DFT results

r²SCAN run on tetragonal TlAlTe₂ [I4/mcm, tetragonal] finished: E_form = -0.57 eV atom⁻¹
vdW-DF-cx run on tetragonal HfOSe [P4/nmm, tetragonal] finished: E_form = -2.47 eV atom⁻¹